Calculated properties

VSeO5 (Pnma), on the lattice of SnSeO5 by WC (remark: doubtful) → D(E) averaged from about 0.4 eV below to about 0.4 eV above EF 0.249 states/eV per atom, spin polarization near EF 93.85 %